Computed values

formula & symmetry & case & theory & remark & result \\
\hline
orthorhombic Cu₂CdO₄ & Fddd & - & DFT (r2SCAN) & - & net spin moment 0.00 Bohr magnetons per atom \\
Cs2NiPt3Ge4 & C222 & - & DFT (r2SCAN) & - & calculated density 7.91 g/cc; atomization energy per atom 4.28 eV per atom; density of states at the Fermi level 0.376 per eV per atom \\
Li3Ti7Ir7Cu3Ga3Sb4 & R3 & (2-1-13) surface & DFT (r2SCAN) & may be polar & surface formation energy 1.62 J m⁻² \\
Mg11GaSe8S4 & P1 & - & HSEsol & - & calculated E_g (with SOC) 1.56 eV; ΔE vs. competing phases 92 meV/atom \\